First-principles data

r²SCAN+rVV10 gives Sn4MoLaBa10P12 (space group No. 1) a shear modulus of 17 GPa and a Young's modulus of 43 GPa.

HSEsol predicts that ScBeZnMgNaSe5 (space group No. 6) has a volume of 20.9 Å³ per atom.